SiBr2I(ads) → SiBrI(ads) + Br(ads) on Si-terminated Mo3Si(110); RPBE//rev-vdW-DF2; activation barrier from the adsorbed reactant 0.28 eV